Simulation summary

crystal, symmetry, case, theory, remark, result
beta-magnesium orthosilicate, -, "chlorine-on-oxygen substitution, Wyck. 4e, frac. coords 0 0.25 0.78, defect's lowest-energy growth limit", r2SCAN with HSE06 band edges, further charges may be stable, defect formation energy with E_F halfway between the VBM and CBM 1.92 eV
sodium chromium vanadium selenide (Na₂Cr₂VSe₆), "C2/m, #12", -, r2SCAN with spin–orbit coupling, -, MAE density 0.10 MJ/m³; magneto-crystalline anisotropy energy E_MCA 0.051 meV per magnetic atom
intermetallic LaScZn₂, "Fm-3m, #225", -, r2SCAN, -, magnon stiffness constant D 279 meV Å²; micromagnetic exchange constant 0.49 pJ/m
"MgSiAs₂(001)/MgGeAs₂(001) heterointerface, lattice match 2", -, -, r2SCAN+rVV10, not checked against measurements, conduction-band offset (MgSiAs₂ minus MgGeAs₂) 0.06 eV
intermetallic Zr₄PtGa, "P4/mcc, #124", -, r2SCAN, -, Ga–Ga nearest-neighbor distance 2.72 Å; Pt–Pt nearest-neighbor distance 2.72 Å; d_NN(Zr–Pt) 2.86 Å
intermetallic Fe₂Rh₅Al, "Pbam, #55", -, r2SCAN with spin–orbit coupling, -, MAE density 0.83 MJ/m³; magneto-crystalline anisotropy energy E_MCA 0.28 meV per magnetic atom; anisotropy field B_a 2.0 T; κ (magnetic hardness) 0.98; upper limit of the energy product 216 kJ/m³
insoluble anhydrite (calcium sulfate), -, "gadolinium-on-calcium substitution, at the chemical potential limit most favorable to the defect", r2SCAN with HSE06 band edges, -, defect formation energy of the +1 charge state for E_F at the valence band edge -3.32 eV; defect formation energy of the -1 charge state for E_F at the valence band edge 7.25 eV; defect formation energy of the -3 charge state for E_F at the valence band edge 19.34 eV
ZnInAlTeSe₃, "P1, #1", -, r2SCAN+rVV10, -, rms displacement of Al along the a axis at 298 K 0.105 Å; rms vibrational amplitude of Al in the b direction at 298 K 0.106 Å; u_rms of Al along c at 298 K 0.105 Å; rms displacement of Te along the a axis at 298 K 0.104 Å; rms vibrational amplitude of Te in the b direction at 298 K 0.106 Å; u_rms of Te along c at 298 K 0.109 Å
Fe14RuIr, Cmmm, -, r2SCAN, -, principal component of the electric field gradient at the iridium site -2.29 ×10²¹ V/m²; η_Q(Ir) 0.77
4H SiC(0001)A/CaH₂(001) heterointerface, -, -, r2SCAN+rVV10 with HSE06 band edges, -, valence-band offset (SiC minus CaH₂) 0.95 eV; conduction-band offset (SiC minus CaH₂) 0.03 eV
monoclinic yttrium niobate, -, "niobium vacancy, at the chemical potential limit most favorable to the defect", r2SCAN with HSE06 band edges, -, defect formation energy of the +3 charge state for E_F at the valence band edge 2.18 eV; defect formation energy of the +2 charge state for E_F at the valence band edge 2.82 eV; defect formation energy of the +1 charge state for E_F at the valence band edge 4.28 eV; defect formation energy of the 0 charge state for E_F at the valence band edge 5.53 eV; defect formation energy of the -1 charge state for E_F at the valence band edge 7.76 eV; defect formation energy of the -2 charge state for E_F at the valence band edge 10.11 eV
monolayer GeSe on Pd(110), -, -, r2SCAN+rVV10, the sheet didn't stay whole, interfacial spacing 0.962 Å; vacuum level (VL) shift due to the added sheet -0.032 eV
hafnium manganese germanide (Hf₆MnGe₂), "P-62m, #189", -, r2SCAN with spin–orbit coupling, -, Mn orbital magnetic moment (spin quantization axis along c) -0.040 Bohr magnetons
intermetallic Co₅Pt₄, "I4/mmm, #139", -, r2SCAN with spin–orbit coupling, -, Pt orbital magnetic moment (spin quantization axis along c) 0.092 Bohr magnetons; μ_orb of Pt (spins ∥ a) 0.090 Bohr magnetons
NbVCo, Imma, -, r2SCAN with spin–orbit coupling, -, Co orbital magnetic moment (spin quantization axis along c) 0.048 Bohr magnetons
intermetallic Ni₈Ir₂Ga, "C2/m, #12", Ir-193 Mossbauer data, r2SCAN, -, quadrupolar splitting for Ir 0.52 mm/s; principal component of the electric field gradient at the iridium site 3.15 ×10²¹ V/m²; η_Q(Ir) 0.64
intermetallic Sc₄Co₃Au, "P4/mmm, #123", -, r2SCAN with spin–orbit coupling, -, MAE density -0.061 MJ/m³; magneto-crystalline anisotropy energy E_MCA -0.017 meV per magnetic atom
lanthanum gold antimonide (LaAuSb₂), "P4/nmm, #129", -, PBEsol, -, bulk modulus 75 GPa
TiSnO4, I41md, "Cl on O's site, site 8b at 0 0.2 0.24", r2SCAN with HSE06 band edges, further charges may be stable, E_CBM - E(+/0) 0.18 eV
yttrium aluminum nitride (YAl₃N₄), "Cm, #8", -, r2SCAN, signs depend on the cell's orientation, EO coefficient r62 0.30 pm/V; EO coefficient r21 0.27 pm/V; EO coefficient r13 -0.17 pm/V; EO coefficient r51 -0.04 pm/V
intermetallic Y₃IrPtIn₃, "P-6, #174", -, r2SCAN, -, principal component of the electric field gradient at the iridium site 33.3 ×10²¹ V/m²; η_Q(Ir) 0.00; magnitude of C_Q(Ir) 658 MHz; highest zero-field quadrupole resonance frequency of the Ir nuclei 329 MHz
intermetallic Cr₂Ni₆Ir, "Fmmm, #69", -, r2SCAN, -, magnitude of C_Q(Ir) 186 MHz; highest zero-field quadrupole resonance frequency of the Ir nuclei 93.2 MHz
BaCeO₃ (barium cerate), "Imma, #74", electron carriers, HSE06 with spin–orbit coupling, "The electrons are so heavy that they may hop rather than move in bands, which the calculation assumes", highest power factor normalised by the relaxation time at 300 K 16 ×10¹⁰ W/(m K² s); highest power factor normalised by the relaxation time at 600 K 16 ×10¹⁰ W/(m K² s); highest power factor normalised by the relaxation time at 900 K 14 ×10¹⁰ W/(m K² s)
Sr₂Ir(OH)₈, "P2₁/c, #14", Ir-193 Mossbauer data, r2SCAN, -, quadrupolar splitting for Ir -5.75 mm/s; principal component of the electric field gradient at the iridium site -34.2 ×10²¹ V/m²; η_Q(Ir) 0.76
barium strontium palladium oxide (BaSrPdO₃), "C2/m, #12", -, HSE06 with spin–orbit coupling, -, "Seebeck coefficient α (undoped, direction of maximum σ, T = 900 K) -807 uV/K; intrinsic thermopower along the second most conductive direction at 900 K 155 uV/K; Seebeck coefficient α without doping (third most conductive axis, T = 900 K) -856 uV/K"
Mg₃PtO₂(BO₃)₂, "C2/m, #12", p-type carriers, HSE06 with spin–orbit coupling, -, "S (900 K, doping 1e+18 cm⁻³) 826 uV/K; S (900 K, doping 1e+19 cm⁻³) 628 uV/K; S (900 K, doping 1e+20 cm⁻³) 430 uV/K; S (900 K, doping 1e+21 cm⁻³) 233 uV/K"
intermetallic Nb₄MnPt₅, "P4/mmm, #123", -, r2SCAN with spin–orbit coupling, -, MAE density -0.23 MJ/m³; magneto-crystalline anisotropy energy E_MCA -0.22 meV per magnetic atom
barium zirconium nitride (BaZrN₂), "P4/nmm, #129", "niobium-on-zirconium substitution, at the chemical potential limit most favorable to the defect", r2SCAN with HSE06 band edges, further charges may be stable, defect formation energy of the +1 charge state for E_F at the valence band edge -1.58 eV; defect formation energy of the 0 charge state for E_F at the valence band edge 0.48 eV
Y2FeZnC, P4/mmm, -, r2SCAN, "The state that began with all its spins parallel has moments of quite other sizes, and lies 180 meV per spin above this order in r2SCAN, which is far more than in the model. So its spins don't follow the model, and none of these values can be relied on", mean spins by Hirshfeld partitioning (Fe) 2.05 μB
BaPtAuSb2, P21/m, 197Au Mössbauer spectrum, r2SCAN+rVV10, -, quadrupolar splitting for Au -0.75 mm/s; principal component of the electric field gradient at the gold site -7.11 ×10²¹ V/m²; η_Q(Au) 0.04
intermetallic Ca₃Ga₂, "P4/mbm, #127", -, r2SCAN, -, worst-axis ρ_0λ 32.2 ×10⁻¹⁶ Ω m²; current spin polarization 3 %
C2/m Ni3Sn4(100) on I41/amd TiO2(112), -, -, r2SCAN+rVV10, this method failed a lab check: work of separation, W_sep 0.81 J m⁻²